First-principles data

We ran r2SCAN on the bound H–vacancy pair, with the vacancy on the Ni site, in nickel monoaluminide (space group Pm-3m) (remark: not checked against measurements) and found that its common logarithm of the vacancy content per matrix atom that puts half of the H in H–vacancy complexes at 100 °C is -5.7, its common logarithm of the vacancy content per matrix atom that puts half of the H in H–vacancy complexes at 400 °C is -3.4 and its common logarithm of the vacancy content per matrix atom that puts half of the H in H–vacancy complexes at 800 °C is -2.3.
We ran r²SCAN+rVV10 on rescaled r²SCAN geometries on the bound H–vacancy pair, with the vacancy on the Nb site, in columbium carbide (space group Fm-3m) (remark: not checked against measurements) and found that its common logarithm of the vacancy content per matrix atom that puts half of the H in H–vacancy complexes at 100 °C is -26.3, its common logarithm of the vacancy content per matrix atom that puts half of the H in H–vacancy complexes at 400 °C is -14.9 and its common logarithm of the vacancy content per matrix atom that puts half of the H in H–vacancy complexes at 800 °C is -9.6.